When Mo2Ga2C (P6_3/mmc, hexagonal) is calculated with r²SCAN+D3(BJ), the mean density of states in a window of roughly ±0.4 eV centred on E_F is 0.390 states/eV per atom. We ran PBEsol on CrMn2Si (P4/mmm, tetragonal) and found that its bulk modulus K is 281 GPa.